DFT results

With PBEsol ΔSCF on r2SCAN+rVV10 geometries, we obtain for an F atom (bonded to Si; F-Si 1.65 Å; one of 2 alike) of intact adsorbed SiF4 on β-Si₃N₄(0001) surface with 6.0 NH₂ and 6.0 NH groups per nm² (θ = 0.67 nm⁻²) (remark: not checked against measurements) a core-level F 1s binding-energy shift (relative to F bonded to Si in gaseous SiF4) of -5.04 eV.
With RPBE ΔSCF on r2SCAN+rVV10 geometries, we obtain for an F atom (bonded to 3 Mo of the surface) of the adsorbed product of the step WF5* → WF4* + F* (earlier: WF6 dissociates at its bond to F) on bare (110)-oriented molybdenum surface (θ = 0.89 nm⁻²) (remark: not checked against measurements; the product may have lower forms) a core-level F 1s binding-energy shift (relative to F bonded to W in gaseous WF6, after adding the adsorbate-free surface's work function) of -4.09 eV.
Calculations on a B-on-C substitution paired with a F-on-C substitution (B(C)–F(C)) in 4H-SiC (4H polytype, charge 0, on the C site with 4 Si at 1.89 Å, atom: F with 2 Si at 1.78 to 1.79 Å, part of the defect) with r2SCAN ΔSCF (remark: such values missed their lab check, which had only other elements) yield a core-level F 1s binding-energy shift (relative to F on C's site at charge +1) of -0.34 eV, an initial-state part of the F 1s shift (relative to F on C's site at charge +1) of -0.39 eV and a final-state (screening) part of the F 1s shift (relative to F on C's site at charge +1) of 0.05 eV.
With RPBE ΔSCF on r2SCAN+rVV10 geometries, we obtain for an F atom (bonded to Ta; F-Ta 1.84 Å) of intact adsorbed TaF5 on bare (111)-oriented copper surface (θ = 1.14 nm⁻²) (remark: not checked against measurements; a charge-transfer final state, so the main line may lie higher) a core-level F 1s binding-energy shift (relative to F bonded to Ta in gaseous TaF5, 1.84 Å from its heavy neighbour, after adding the adsorbate-free surface's work function) of -3.02 eV.
With PBEsol ΔSCF on r2SCAN+rVV10 geometries, we obtain for an F atom (in F4P; bonded to P; F-P 1.60 Å; one of 2 alike) of reacted PF5 (split into F4HOP (with OH from the slab, with no bond to the surface) and F (on Si)) on SiO₂(101) (α-cristobalite, single SiOH: 4.9 nm⁻²) (θ = 0.61 nm⁻²) (remark: not checked against measurements; other products may be lower) a core-level F 1s binding-energy shift (relative to F bonded to P in gaseous PF5, the mean over its unlike such atoms) of -2.19 eV.
With r2SCAN ΔSCF on r2SCAN+rVV10 geometries, we obtain for an F atom (bonded to Al and Ru of the surface; one of 2 alike) of reacted SF6 (split into F3S (on Ru), 2 × F (on Al and Ru) and F (on Al)) on bare, unpassivated (110) RuAl (θ = 1.00 nm⁻²) (remark: not checked against measurements; other products may be lower) a core-level F 1s binding-energy shift (relative to F bonded to S in gaseous SF6, after adding the adsorbate-free surface's work function) of -6.19 eV, an initial-state part of the F 1s shift (relative to F bonded to S in gaseous SF6, after adding the adsorbate-free surface's work function) of -2.43 eV and a final-state (screening) part of the F 1s shift (relative to F bonded to S in gaseous SF6, after adding the adsorbate-free surface's work function) of -3.76 eV.
With PBEsol ΔSCF on r2SCAN+rVV10 geometries, we obtain for an F atom (in C4F6, which has no bond to the surface; bonded to C; F-C 1.30 Å; one of 2 alike) of reacted octafluorocyclobutane (split into C4F6 (with no bond to the surface) and 2 × F (on Si)) on clean Si(100)-p(2×2) with buckled dimers (θ = 0.85 nm⁻²) (remark: not checked against measurements; other products may be lower; less sure, as electrons probably drifted into a level that the hole pulls down) a core-level F 1s binding-energy shift (relative to F bonded to C in gaseous C4F8) of -0.81 eV.
Calculations on a F-on-O substitution paired with a Ga-on-In substitution (F(O)–Ga(In)) in bixbyite In₂O₃ (charge +1, on the In site with 6 O at 2.13 to 2.23 Å, atom: F with 3 In at 2.18 to 2.28 Å, 1 Ga at 2.66 Å and 4 O at 2.71 to 2.80 Å, part of the defect) with r2SCAN ΔSCF (remark: such values missed their lab check, which had only other elements) yield a core-level F 1s binding-energy shift (relative to F on O's site at charge +1) of -0.23 eV, an initial-state part of the F 1s shift (relative to F on O's site at charge +1) of -0.30 eV and a final-state (screening) part of the F 1s shift (relative to F on O's site at charge +1) of 0.07 eV.
Calculations on an F atom (bonded to C, and to W of the surface) of intact adsorbed hexafluoroacetylacetone (enol) on bare W(110) (coverage 0.88 per nm²) with RPBE ΔSCF on r2SCAN+rVV10 geometries (remark: not checked against measurements) yield a core-level F 1s binding-energy shift (relative to F bonded to C in gaseous Hhfac, 1.34 Å from its heavy neighbour, after adding the adsorbate-free surface's work function) of -2.41 eV.
Calculations on an F atom (bonded to Si; one of 2 alike) of intact adsorbed SiF2 on bare (0001)-oriented ruthenium surface (θ = 0.99 nm⁻²) with RPBE ΔSCF on r2SCAN+rVV10 geometries (remark: not checked against measurements) yield a core-level F 1s binding-energy shift (relative to F bonded to Si in gaseous SiF2, after adding the adsorbate-free surface's work function) of -3.08 eV.
With r2SCAN ΔSCF on r2SCAN+rVV10 geometries, we obtain for an F atom (bonded to W, and to Al of the surface; F-W 2.18 Å, F-surface Al 1.80 Å; one of 2 alike) of intact adsorbed WF6 on bare, unpassivated (110) NiAl (θ = 1.08 nm⁻²) (remark: not checked against measurements; partly dissociated, with a bond stretched by over 18%; may be in another magnetic state; at best metastable, as a reacted form is lower) a core-level F 1s binding-energy shift (relative to F bonded to W in gaseous WF6, after adding the adsorbate-free surface's work function) of -3.68 eV, an initial-state part of the F 1s shift (relative to F bonded to W in gaseous WF6, after adding the adsorbate-free surface's work function) of -1.22 eV and a final-state (screening) part of the F 1s shift (relative to F bonded to W in gaseous WF6, after adding the adsorbate-free surface's work function) of -2.46 eV.
Calculations on F on N's site next to F on N's site in wurtzite GaN (space group P63mc) (charge 0, atom: F with 3 Ga at 1.92 to 2.35 Å and 1 F at 2.46 Å, part of the defect) with HSE06 ΔSCF on r2SCAN geometries (remark: such values missed their lab check, which had only other elements) yield a core-level F 1s binding-energy shift (relative to F on N's site at charge +2) of -1.88 eV.
With r2SCAN ΔSCF on r2SCAN+rVV10 geometries, we obtain for an F atom (bonded to 2 Zr of the surface) of reacted SiF4 (split into F3Si (on O and Zr) and F (on Zr)) on bare (1̄11) surface of monoclinic ZrO₂ (θ = 0.75 nm⁻²) (remark: not checked against measurements; other products may be lower) a core-level F 1s binding-energy shift (relative to F bonded to Si in gaseous SiF4) of -5.44 eV, an initial-state part of the F 1s shift (relative to F bonded to Si in gaseous SiF4) of -2.37 eV and a final-state (screening) part of the F 1s shift (relative to F bonded to Si in gaseous SiF4) of -3.07 eV.
With r2SCAN ΔSCF on r2SCAN+rVV10 geometries, we obtain for an F atom (bonded to Ir of the surface) of reacted hexafluorobutadiene (split into F (on Ir) and C4F5 (on Ir and O)) on Ir(111)-(2×2) with 0.25 ML of O in fcc sites (θ = 0.98 nm⁻²) (remark: not checked against measurements; other products may be lower) a core-level F 1s binding-energy shift (relative to F bonded to C in gaseous C4F6, 1.31 Å from its heavy neighbour, after adding the adsorbate-free surface's work function) of -7.00 eV, an initial-state part of the F 1s shift (relative to F bonded to C in gaseous C4F6, 1.31 Å from its heavy neighbour, after adding the adsorbate-free surface's work function) of -2.97 eV and a final-state (screening) part of the F 1s shift (relative to F bonded to C in gaseous C4F6, 1.31 Å from its heavy neighbour, after adding the adsorbate-free surface's work function) of -4.03 eV.
Calculations on a C-on-O substitution paired with a F-on-O substitution (C(O)–F(O)) in m-HfO₂ (charge -1, on the O site with 4 Hf at 2.14 to 2.25 Å and the O site with 3 Hf at 2.04 to 2.14 Å, atom: F with 3 Hf at 2.08 to 2.34 Å, 3 O at 2.54 to 2.68 Å and 1 C at 2.60 Å, part of the defect) with HSE06 ΔSCF on r2SCAN geometries (remark: such values missed their lab check, which had only other elements) yield a core-level F 1s binding-energy shift (relative to F on O's site at charge +1) of -0.99 eV.
With PBEsol ΔSCF on r2SCAN+rVV10 geometries, we obtain for an F atom (bonded to Hf, and to Al of the surface) of intact adsorbed HfF4 on am-Al₂O₃ with a surface OH concentration of 7.2 per nm² (θ = 0.90 nm⁻²) (remark: not checked against measurements; one small patch, and a learned potential made the glass; the surface is metastable, as it has a lower form; a bond of the surface opens) a core-level F 1s binding-energy shift (relative to F bonded to Hf in gaseous HfF4) of -2.42 eV.